First-principles data

DFT-r2SCAN run on cubic Ni₈Sc₃Si₄ in Fm3̄m finished: total magnetic moment per atom = 0.00 μB/atom
the study of a defect (r²SCAN, against HSE06's band edges) run on tetragonal AgBHg₂Se₄ in I4̄, hydrogen interstitial finished: defect formation enthalpy at mid-gap EF under the growth conditions most favourable to the defect = 0.92 eV
r²SCAN+rVV10 run on trigonal AsBiCl₃Y in P3̄ finished: total magnetic moment per atom = 0.00 μB/atom
DFT-r2SCAN run on orthorhombic BeO₂Zn in Pmc2₁ finished: calculated minimum direct band gap = 3.18 eV
DFT-r2SCAN run on Rb2PbW3O12 in R32 finished: formation enthalpy = -2.14 eV per atom
r²SCAN+rVV10 run on triclinic Al₃In₂N₈SbZn₂ in P1 finished: atomic volume = 12.4 Å³/atom
r²SCAN+rVV10 run on Ba12Ga3O4 in Im-3, (311) surface finished: γ_surf = 0.59 J/m2
DFT-r2SCAN run on HfAuIn in F-43m, (210) surface finished: γ_surf = 1.78 J/m2
DFT-r2SCAN run on orthorhombic Ga₇Mn₅Sc(001) surface in Imm2 finished: H adsorption energy (r2SCAN) = -0.50 eV, Cl adsorption energy (r2SCAN) = -1.74 eV, r2SCAN-calculated ΔΔE_ads(H − Cl) = 1.24 eV
r²SCAN+rVV10 run on Ba2HfTe4 in Pbam finished: formation enthalpy = -1.55 eV per atom
RPBE run on trigonal AgScTe₆TiZr(0001) surface in P312 finished: H adsorption energy (RPBE) = 0.93 eV, CO adsorption energy (RPBE) = -0.47 eV, H adsorption energy minus CO adsorption energy (RPBE) = 1.40 eV
r²SCAN+rVV10 run on tetragonal In₅NaSe₁₀Tl₄ in I4/m finished: total magnetic moment per atom = 0.00 μB/atom